Computed values

Q: What does r2SCAN+rVV10, for the best-conducting or the mean polarisation give for BaCo2P2 (I4/mmm) (remark: above a zero of ε1 at 1.77 eV that is too damped to count)?
A: The energy of the lowest plasmon for the best-conducting or the mean polarisation is 13.02 eV.